First-principles data

GGA-PBEsol run on Al₃Fe₈ (R3̄m) finished: heat of formation = -0.18 eV atom⁻¹
r2SCAN meta-GGA run on AlZr₃O (Cmcm) finished: heat of formation = -1.42 eV atom⁻¹
r2SCAN meta-GGA run on PdCuS₂ (Pmna) finished: heat of formation = -0.35 eV atom⁻¹
r2SCAN meta-GGA run on ScHf2N3 (P-3m1) finished: heat of formation = -2.06 eV atom⁻¹
HSEsol run on HoAg16In15Se16S16 (C2) finished: heat of formation = -0.58 eV atom⁻¹
HSE06 hybrid DFT run on weberite-type TaHo₃O₇ finished: heat of formation = -3.57 eV atom⁻¹
r2SCAN meta-GGA run on CdTi₃C₂ (P6₃/mmc) finished: heat of formation = -0.79 eV atom⁻¹
r2SCAN meta-GGA run on In₁₂SbP₁₁F₇₂ (P3̄m1) finished: heat of formation = -2.60 eV atom⁻¹
r2SCAN+rVV10 run on Sn₃ZnEu (I4mm) finished: heat of formation = -0.30 eV atom⁻¹
r2SCAN meta-GGA run on CoTe7S7O29(SO3) (P1) finished: heat of formation = -1.04 eV atom⁻¹
r2SCAN meta-GGA run on Nb₂Ta₅ (I4/mmm) finished: heat of formation = 0.00 eV atom⁻¹
r2SCAN+rVV10 run on Mg32Se31 (Pm-3m), no spin finished: heat of formation = -1.43 eV atom⁻¹